First-principles data

r2SCAN+rVV10 gives one NH3 molecule in glassy SiO₂ of low density (at the transition state in the bottleneck of one simulation cell, within a ring of 8 Si and 8 O, centered 2.74 Å from the nearest atom of the unperturbed glass, shortest contact H···O 2.21 Å) (remark: the glass is a bond-switching model; the top is approximate, as no saddle converged) a guest harm. vib. freq. (highest, glass fixed) of 3600 cm^-1, a 2nd highest harmonic eigenfrequency of the guest with the glass immobilised of 3590 cm^-1, a guest harm. vib. freq. (3rd highest, glass fixed) of 3470 cm^-1, an ω_harm of the guest (4th highest mode, fixed host) of 1660 cm^-1, an ω_harm of the guest (5th highest mode, fixed host) of 1640 cm^-1 and an ω_harm of the guest (6th highest mode, fixed host) of 1040 cm^-1.
r2SCAN+rVV10 gives one NH3 molecule in amorphous Si₄₂C₁₀O₆₄ cell representing H-free SiOC with 9 at.% C (transition state at the bottleneck of one cell, in a ring of 14 Si, 2 C and 12 O atoms, centered 2.97 Å from the nearest atom of the unperturbed glass, shortest contact H–O 2.45 Å) (remark: the glass is a bond-switching model; for the intact gas, which may also react with the glass; a lower path may be missing) an ω_harm of the guest (7th highest mode, fixed host) of 250 cm^-1, an ω_harm of the guest (8th highest mode, fixed host) of 160 cm^-1, an ω_harm of the guest (9th highest mode, fixed host) of 150 cm^-1 and an ω_harm of the guest (10th highest mode, fixed host) of 90 cm^-1.
r2SCAN+rVV10 predicts that one H2O molecule in amorphous phase of Al₂SiO₅ (at rest in the deepest energy well of a single cell, centered 2.09 Å from the closest atom of the undisturbed matrix, with a closest contact of 1.47 Å between H and O) (remark: a learned potential made the glass; bonds of the glass change; for the intact gas, which may also react with the glass) has an ω_harm of the guest (7th highest mode, fixed host) of 560 cm^-1, an ω_harm of the guest (8th highest mode, fixed host) of 390 cm^-1 and an ω_harm of the guest (9th highest mode, fixed host) of 220 cm^-1.
r2SCAN+rVV10 gives one Ar atom in hydrogenated amorphous silicon nitride (SiN:H) with 20% H (modelled as Si44N62H26) (at one cell's lowest site, centred 3.26 Å from the nearest atom of the undisturbed glass, closest contact Ar to H 3.26 Å, at rest) (remark: the glass is a bond-switching model) a guest harm. vib. freq. (highest, glass fixed) of 50 cm^-1 and a 2nd highest harmonic eigenfrequency of the guest with the glass immobilised of 30 cm^-1.
r2SCAN+rVV10 gives one He atom in amorphous Ta2O5 (at one cell's bottleneck, in a ring of 5 Ta and 5 O atoms, centred 1.8 Å from the nearest atom of the undisturbed glass, closest contact He to O 2.06 Å, at the transition state) (remark: a learned potential made the glass; the barrier is only a lower bound for its path) a guest harm. vib. freq. (highest, glass fixed) of 760 cm^-1 and a 2nd highest harmonic eigenfrequency of the guest with the glass immobilised of 440 cm^-1.
r2SCAN+rVV10 predicts that one NH3 molecule in SiBCN (amorphous, 8 at% H, model formula Si₂₈B₂₄N₅₄C₈H₁₀) (at one cell's bottleneck, in a ring of 6 Si, 3 B, 2 C and 7 N atoms, centred 1.44 Å from the nearest atom of the undisturbed glass, closest contact N to H 1.99 Å, at the transition state) (remark: the glass is a bond-switching model; for the intact gas, which may also react with the glass) has a guest harm. vib. freq. (highest, glass fixed) of 3580 cm^-1, a 2nd highest harmonic eigenfrequency of the guest with the glass immobilised of 3500 cm^-1, a guest harm. vib. freq. (3rd highest, glass fixed) of 3340 cm^-1, an ω_harm of the guest (4th highest mode, fixed host) of 1640 cm^-1, an ω_harm of the guest (5th highest mode, fixed host) of 1590 cm^-1 and an ω_harm of the guest (6th highest mode, fixed host) of 1070 cm^-1.
r2SCAN+rVV10 gives one H2O molecule in organosilicate glass (SiCOH) with CH2 as a quarter of its bridges (modelled as Si32C16O48H32) (at one cell's bottleneck, in a ring of 9 Si, 1 C and 8 O atoms, centred 2.16 Å from the nearest atom of the undisturbed glass, closest contact H to O 1.68 Å, at the transition state) (remark: the glass is a bond-switching model) a guest harm. vib. freq. (highest, glass fixed) of 3830 cm^-1, a 2nd highest harmonic eigenfrequency of the guest with the glass immobilised of 3650 cm^-1, a guest harm. vib. freq. (3rd highest, glass fixed) of 1580 cm^-1, an ω_harm of the guest (4th highest mode, fixed host) of 740 cm^-1, an ω_harm of the guest (5th highest mode, fixed host) of 520 cm^-1 and an ω_harm of the guest (6th highest mode, fixed host) of 420 cm^-1.
r2SCAN+rVV10 predicts that one CO molecule in amorphous SiO2 with one OH group to six Si (modelled as Si36O75H6) (at one cell's bottleneck, centred 2.35 Å from the nearest atom of the undisturbed glass, closest contact C to O 2.55 Å, at the transition state) (remark: the glass is a bond-switching model; one of the path's saddles is unconfirmed, so the barrier may be too low) has a guest harm. vib. freq. (highest, glass fixed) of 2170 cm^-1, a 2nd highest harmonic eigenfrequency of the guest with the glass immobilised of 290 cm^-1, a guest harm. vib. freq. (3rd highest, glass fixed) of 210 cm^-1, an ω_harm of the guest (4th highest mode, fixed host) of 140 cm^-1 and an ω_harm of the guest (5th highest mode, fixed host) of 120 cm^-1.
r2SCAN+rVV10 gives one Ne atom in organosilicate glass (SiCOH) with one methyl group to three Si (modelled as Si30C10O55H30) (at one cell's bottleneck, in a ring of 9 Si and 9 O atoms, centred 2.15 Å from the nearest atom of the undisturbed glass, closest contact Ne to H 2.27 Å, at the transition state) (remark: the glass is a bond-switching model) a guest harm. vib. freq. (highest, glass fixed) of 170 cm^-1 and a 2nd highest harmonic eigenfrequency of the guest with the glass immobilised of 170 cm^-1.
r2SCAN+rVV10 gives one Kr atom in porous organosilica glass (SiCOH) with Me/Si = 2/3 (simulation cell: Si₂₇C₁₈O₄₅H₅₄) (at rest in the deepest energy well of a single cell, centered 2.71 Å from the closest atom of the undisturbed matrix, with a closest contact of 3.07 Å between Kr and H) (remark: the glass is a bond-switching model) a guest harm. vib. freq. (highest, glass fixed) of 40 cm^-1, a 2nd highest harmonic eigenfrequency of the guest with the glass immobilised of 30 cm^-1 and a guest harm. vib. freq. (3rd highest, glass fixed) of 30 cm^-1.
r2SCAN+rVV10 gives one Ne atom in amorphous AlN (at one cell's bottleneck, in a ring of 4 Al and 4 N atoms, centred 1.68 Å from the nearest atom of the undisturbed glass, closest contact Ne to Al 2.04 Å, at the transition state) (remark: a learned potential made the glass; bonds of the glass change) a guest harm. vib. freq. (highest, glass fixed) of 530 cm^-1 and a 2nd highest harmonic eigenfrequency of the guest with the glass immobilised of 350 cm^-1.
r2SCAN+rVV10 gives one triplet O2 molecule in hydrogenated amorphous carbon (a-C:H, 36 at.% H, C₉₆H₅₄ cell) (at rest in the deepest energy well of a single cell, centered 2.63 Å from the closest atom of the undisturbed matrix, with a closest contact of 2.55 Å between O and H) (remark: the glass is a bond-switching model; the search can miss sites where the gas takes an electron or reacts; another electronic state may be lower) a guest harm. vib. freq. (highest, glass fixed) of 1520 cm^-1, a 2nd highest harmonic eigenfrequency of the guest with the glass immobilised of 80 cm^-1, a guest harm. vib. freq. (3rd highest, glass fixed) of 70 cm^-1, an ω_harm of the guest (4th highest mode, fixed host) of 60 cm^-1, an ω_harm of the guest (5th highest mode, fixed host) of 50 cm^-1 and an ω_harm of the guest (6th highest mode, fixed host) of 30 cm^-1.